At the scalar-relativistic Hartree-Fock level, a pair of neutral Ne and Bi atoms in vacuum (lowest state found, impact parameter b = 0, vs. E_cm) (remark: not checked against measurements; lacks spin-orbit coupling, which matters here) shows a closest-approach distance at 1 eV of 2.429 Å, a closest-approach distance at 3 eV of 2.033 Å, a closest-approach distance at 10 eV of 1.603 Å, a closest-approach distance at 30 eV of 1.309 Å and a closest-approach distance at 100 eV of 1.030 Å.
At the ωB97M-V//ωB97X-D3(BJ) level, the gas-phase dissociative ionization e⁻ + MoO2Cl(OEt) → MoO2Cl⁺ + OEt + 2 e⁻ (remark: not checked against measurements; a structure keeps a stray imaginary mode) shows a 0 K thermochemical threshold energy of 13.49 eV.
According to a collision-limit estimate on ωB97M(2)//PBE0-D3(BJ), the gas-phase reaction IrCp(vtms)(CO) → IrCp(CO) + SiMe3(vinyl) (vtms: vinyltrimethylsilane) (remark: not checked against measurements; a ground state's spin is unsure) has an upper bound on log10(k∞/s⁻¹) at 200 °C of -9.9, an upper bound on log10(k∞/s⁻¹) at 300 °C of -4.5 and an upper bound on log10(k∞/s⁻¹) at 400 °C of -0.7.
At the RPBE level, the Σ51 (1 1 10)[1-10] symmetric tilt grain boundary in bcc Ta (remark: not checked against measurements) shows a separation energy of 3.89 J/m².